First-principles data

At the HSE06 level, Cs2MgSe2 (Ibam) shows a calculated band gap E_g of 3.32 eV. At the HSE06 level, Ca3HfSi2O9 (P21/c) shows a calculated band gap E_g of 6.44 eV. According to HSE06, PtTeCl (P42/mmc) has a calculated band gap E_g of 0.00 eV. At the HSE06 level, Ca6GaN5 (P63/mcm) shows a calculated band gap E_g of 1.63 eV. At the r2SCAN level, NaBaP3O9·3H2O (P-1) shows a calculated band gap E_g of 6.06 eV. At the HSE06 level, Mn4PaSnS8 (R3m) shows a calculated band gap E_g of 0.00 eV. According to HSE06, RaMnN2 (Cmce) has a calculated band gap E_g of 0.00 eV. At the HSE06 level, Fr2MgZn3F12 (R-3m) shows a calculated band gap E_g of 0.00 eV. According to r2SCAN+rVV10, CdGaIBr4 (C2/m) has a calculated band gap E_g of 2.59 eV. According to HSE06, Co2ZnGe2 (Pmma) has a calculated band gap E_g of 0.00 eV. At the GW (G0W0@r2SCAN) level, yttrium orthoaluminate (Pnma) shows a calculated band gap E_g of 8.37 eV. At the HSE06 level, Ce4TiO4Te4 (C2/m) shows a calculated band gap E_g of 0.41 eV.